RbAlF4 (space group P4/mbm), (001) surface by r2SCAN+rVV10 -> valence band maximum below the vacuum level 6.18 eV
(111)-oriented cubic Cs2KMoF6 surface (space group No. 225) by r2SCAN+U -> valence band maximum below the vacuum level 3.23 eV